* uranium tungsten oxide UWO₅ [P222₁, No. 17], temperature: 300: Boltzmann equation in PET-OMat, on a structure that the potential relaxed and DFT didn't mean ratio of phonon linewidth to phonon frequency at 300 K from the Boltzmann equation with MLIP force constants 2.52 %, κC/(κP + κC) at 300 K (phonon BTE, ML potential) 7.34 %, fractional four-phonon scattering rate Γ4/Γ_tot of heat-carrying phonons at 300 K from the Boltzmann transport equation (BTE) using an ML interatomic potential 7.2 %, phonon MFP at 50% of cumulative κL at 300 K from the Boltzmann transport equation with an MLIP 19.2 nm
* scandium vanadium oxide Sc₄V₂O₉ [P-3c1, No. 165], temperature: 300, grain: 50: Boltzmann equation in PET-OMat, on a structure that the potential relaxed and DFT didn't mean ratio of phonon linewidth to phonon frequency at 300 K from the Boltzmann equation with MLIP force constants 1.95 %, κC/(κP + κC) at 300 K (phonon BTE, ML potential) 10.90 %, fractional four-phonon scattering rate Γ4/Γ_tot of heat-carrying phonons at 300 K from the Boltzmann transport equation (BTE) using an ML interatomic potential 4.4 %, phonon MFP at 50% of cumulative κL at 300 K from the Boltzmann transport equation with an MLIP 25.8 nm
* zinc indium tin antimonide ZnIn₂SnSb₄ [I-42m, No. 121], temperature: 300, grain: 20: Boltzmann equation in PET-MAD, on a structure that the potential relaxed and DFT didn't mean ratio of phonon linewidth to phonon frequency at 300 K from the Boltzmann equation with MLIP force constants 0.87 %, κC/(κP + κC) at 300 K (phonon BTE, ML potential) 0.85 %, fractional four-phonon scattering rate Γ4/Γ_tot of heat-carrying phonons at 300 K from the Boltzmann transport equation (BTE) using an ML interatomic potential 14.9 %, phonon MFP at 50% of cumulative κL at 300 K from the Boltzmann transport equation with an MLIP 200.2 nm
* Pt2Te2Se [R-3m], temperature: 300: Boltzmann equation in PET-OMAD, on a structure that the potential relaxed and DFT didn't mean ratio of phonon linewidth to phonon frequency at 300 K from the Boltzmann equation with MLIP force constants 0.96 %, κC/(κP + κC) at 300 K (phonon BTE, ML potential) 3.95 %, fractional four-phonon scattering rate Γ4/Γ_tot of heat-carrying phonons at 300 K from the Boltzmann transport equation (BTE) using an ML interatomic potential 7.3 %, phonon MFP at 50% of cumulative κL at 300 K from the Boltzmann transport equation with an MLIP 23.4 nm
* gold chromium oxide AuCrO₄ [P-1, No. 2], temperature: 300: Boltzmann equation in PET-OMat, on a structure that the potential relaxed and DFT didn't mean ratio of phonon linewidth to phonon frequency at 300 K from the Boltzmann equation with MLIP force constants 2.60 %, κC/(κP + κC) at 300 K (phonon BTE, ML potential) 3.39 %, fractional four-phonon scattering rate Γ4/Γ_tot of heat-carrying phonons at 300 K from the Boltzmann transport equation (BTE) using an ML interatomic potential 7.6 %, phonon MFP at 50% of cumulative κL at 300 K from the Boltzmann transport equation with an MLIP 53.0 nm
* Sc2IrO6 [P42/mnm], temperature: 300: Boltzmann equation in PET-OMat, on a structure that the potential relaxed and DFT didn't mean ratio of phonon linewidth to phonon frequency at 300 K from the Boltzmann equation with MLIP force constants 2.02 %, κC/(κP + κC) at 300 K (phonon BTE, ML potential) 3.05 %, fractional four-phonon scattering rate Γ4/Γ_tot of heat-carrying phonons at 300 K from the Boltzmann transport equation (BTE) using an ML interatomic potential 4.2 %, phonon MFP at 50% of cumulative κL at 300 K from the Boltzmann transport equation with an MLIP 67.7 nm
* iron niobium oxide FeNbO₄ [C2/m, No. 12], temperature: 300, grain: 50: Boltzmann equation in PET-OMat, on a structure that the potential relaxed and DFT didn't mean ratio of phonon linewidth to phonon frequency at 300 K from the Boltzmann equation with MLIP force constants 2.28 %, κC/(κP + κC) at 300 K (phonon BTE, ML potential) 5.78 %, fractional four-phonon scattering rate Γ4/Γ_tot of heat-carrying phonons at 300 K from the Boltzmann transport equation (BTE) using an ML interatomic potential 5.4 %, phonon MFP at 50% of cumulative κL at 300 K from the Boltzmann transport equation with an MLIP 35.4 nm
* Na₃GeTe₃ [P2₁/c, No. 14], temperature: 300: Boltzmann equation in PET-MAD, on a structure that the potential relaxed and DFT didn't mean ratio of phonon linewidth to phonon frequency at 300 K from the Boltzmann equation with MLIP force constants 17.98 %
* β-MoFeO₄, temperature: 300: Boltzmann equation in PET-OMat, on a structure that the potential relaxed and DFT didn't mean ratio of phonon linewidth to phonon frequency at 300 K from the Boltzmann equation with MLIP force constants 5.83 %, κC/(κP + κC) at 300 K (phonon BTE, ML potential) 31.11 %, fractional four-phonon scattering rate Γ4/Γ_tot of heat-carrying phonons at 300 K from the Boltzmann transport equation (BTE) using an ML interatomic potential 18.3 %, phonon MFP at 50% of cumulative κL at 300 K from the Boltzmann transport equation with an MLIP 10.4 nm
* CaO3 [Aea2], temperature: 300: Boltzmann equation in PET-MAD, on a structure that the potential relaxed and DFT didn't mean ratio of phonon linewidth to phonon frequency at 300 K from the Boltzmann equation with MLIP force constants 12.84 %
* mariinskite (Cr₂BeO₄), temperature: 300: Boltzmann equation in PET-OMat, on a structure that the potential relaxed and DFT didn't mean ratio of phonon linewidth to phonon frequency at 300 K from the Boltzmann equation with MLIP force constants 0.41 %, κC/(κP + κC) at 300 K (phonon BTE, ML potential) 0.78 %, fractional four-phonon scattering rate Γ4/Γ_tot of heat-carrying phonons at 300 K from the Boltzmann transport equation (BTE) using an ML interatomic potential 1.6 %, phonon MFP at 50% of cumulative κL at 300 K from the Boltzmann transport equation with an MLIP 112.7 nm
* Li2Cr2TiO6 [C2/m], temperature: 300: Boltzmann equation in PET-OMat, on a structure that the potential relaxed and DFT didn't mean ratio of phonon linewidth to phonon frequency at 300 K from the Boltzmann equation with MLIP force constants 8.25 %
* calcium vanadium oxide CaVO₂ [R-3m, No. 166], temperature: 300: Boltzmann equation in PET-OMat, on a structure that the potential relaxed and DFT didn't mean ratio of phonon linewidth to phonon frequency at 300 K from the Boltzmann equation with MLIP force constants 0.90 %, κC/(κP + κC) at 300 K (phonon BTE, ML potential) 0.74 %, fractional four-phonon scattering rate Γ4/Γ_tot of heat-carrying phonons at 300 K from the Boltzmann transport equation (BTE) using an ML interatomic potential 6.3 %, phonon MFP at 50% of cumulative κL at 300 K from the Boltzmann transport equation with an MLIP 20.4 nm
* IrVO5 [C2/c], temperature: 300: Boltzmann equation in PET-OMat, on a structure that the potential relaxed and DFT didn't mean ratio of phonon linewidth to phonon frequency at 300 K from the Boltzmann equation with MLIP force constants 1.86 %, κC/(κP + κC) at 300 K (phonon BTE, ML potential) 3.67 %, fractional four-phonon scattering rate Γ4/Γ_tot of heat-carrying phonons at 300 K from the Boltzmann transport equation (BTE) using an ML interatomic potential 10.6 %, phonon MFP at 50% of cumulative κL at 300 K from the Boltzmann transport equation with an MLIP 35.9 nm
* Sc₃AsTe₃ [I4₁32, No. 214], temperature: 300: Boltzmann equation in PET-MAD, on a structure that the potential relaxed and DFT didn't mean ratio of phonon linewidth to phonon frequency at 300 K from the Boltzmann equation with MLIP force constants 1.26 %, fractional four-phonon scattering rate Γ4/Γ_tot of heat-carrying phonons at 300 K from the Boltzmann transport equation (BTE) using an ML interatomic potential 5.2 %, phonon MFP at 50% of cumulative κL at 300 K from the Boltzmann transport equation with an MLIP 27.9 nm
* huntite-type NdFe₃B₄O₁₂, temperature: 300: Boltzmann equation in PET-OMat, on a structure that the potential relaxed and DFT didn't mean ratio of phonon linewidth to phonon frequency at 300 K from the Boltzmann equation with MLIP force constants 2.21 %, κC/(κP + κC) at 300 K (phonon BTE, ML potential) 13.33 %, fractional four-phonon scattering rate Γ4/Γ_tot of heat-carrying phonons at 300 K from the Boltzmann transport equation (BTE) using an ML interatomic potential 9.4 %, phonon MFP at 50% of cumulative κL at 300 K from the Boltzmann transport equation with an MLIP 9.8 nm